{"compound": "AbA–BcB–AbA–CaC–AbA–BcB-stacked 6-layer WSe2 slab", "system": "stacking listed bottom to top, anions in uppercase", "method": "optB86b-vdW", "remark": "not checked against measurements", "VB edge position relative to E_vac on the upper side [eV]": -5.086, "conduction band minimum relative to the top vacuum level [eV]": -4.033}
{"compound": "an antiparallel bilayer of CdI2-type ZnBr2 on SnSe2 in AbC BaC stacking", "system": "sites lettered from the bottom, anions in capitals, strained to a common lattice", "method": "HSE06 on r2SCAN+rVV10 geometries", "remark": "not checked against measurements", "VBM energy at 0.24 of the Γ→M path referenced to the vacuum level above [eV]": -6.370, "wavefunction weight on layer 1 from the bottom at the valence band edge E_v [%]": 100, "wavefunction weight on layer 2 from the bottom at the valence band edge E_v [%]": 0.00, "M-point conduction-band minimum (CBM) measured from the upper-surface vacuum level [eV]": -4.953, "CBM weight on layer 1 from the bottom [%]": 99, "CBM weight on layer 2 from the bottom [%]": 1}
{"compound": "180°-twisted CdI2 bilayer with AbC AcB stacking", "system": "stacking listed bottom to top, anions in uppercase", "method": "rev-vdW-DF2", "remark": "not checked against measurements", "VB edge position relative to E_vac on the upper side [eV]": -6.401, "conduction band minimum relative to the top vacuum level [eV]": -4.186}
{"compound": "AbbA–BaaB-stacked antiparallel homobilayer of GaSe-type AlS", "system": "stacking listed bottom to top, anions in uppercase", "method": "r2SCAN+rVV10", "remark": "not checked against measurements", "highest valence-band energy minus the top-side vacuum energy, at 0.27 of the way from the Γ point to the K point [eV]": -6.226, "wavefunction weight on layer 1 from the bottom at the valence band edge E_v [%]": 50, "wavefunction weight on layer 2 from the bottom at the valence band edge E_v [%]": 50, "M-point conduction-band minimum (CBM) measured from the upper-surface vacuum level [eV]": -4.146, "CBM weight on layer 1 from the bottom [%]": 50, "CBM weight on layer 2 from the bottom [%]": 50}
{"compound": "2-QL In2S3 film (α-In2Se3 prototype) with AcBbA–BcCaB stacking and a tetrahedral–tetrahedral interface", "system": "under a normal load of 1 GPa, stacking sequence read from the bottom, uppercase = anion", "method": "rev-vdW-DF2", "remark": "not checked against measurements; a layer's own planes slip at some shifts, so it may keep its form only by symmetry", "VB edge position relative to E_vac on the upper side [eV]": -7.192, "conduction band minimum relative to the top vacuum level [eV]": -6.294}
{"compound": "monolayer HfS2 on a polar monolayer of CuGaP2Se6", "system": "√3×√3 on 1×1 cells, rotated by 30°, the polar layer strained to fit, the polar layer's dipole away from HfS2, which lies on its side without the Cu", "method": "r2SCAN+rVV10", "remark": "not checked against measurements", "valence band maximum relative to the vacuum above, at Γ in the supercell's folded zone [eV]": -5.958, "wavefunction weight on layer 1 from the bottom at the valence band edge E_v [%]": 100, "wavefunction weight on layer 2 from the bottom at the valence band edge E_v [%]": 0.00, "conduction band minimum relative to the vacuum above, at M in the supercell's folded zone [eV]": -5.122, "CBM weight on layer 1 from the bottom [%]": 2, "CBM weight on layer 2 from the bottom [%]": 98}
{"compound": "a 6-layer stack of BN in Ab Bc Ab Ca Bc Ca stacking", "system": "sites lettered from the bottom, anions in capitals", "method": "optB86b-vdW", "remark": "not checked against measurements", "VB edge position relative to E_vac on the upper side [eV]": -5.916, "conduction band minimum relative to the top vacuum level [eV]": -1.882}
{"compound": "bilayer of BiTeCl (Cl-Bi-Te from the bottom) on BiTeCl (Te-Bi-Cl from the bottom) in AbC AcB stacking", "system": "stacking listed bottom to top, anions in uppercase", "method": "LDA", "remark": "not checked against measurements", "VB edge position relative to E_vac on the upper side [eV]": -6.027, "conduction band minimum relative to the top vacuum level [eV]": -4.349}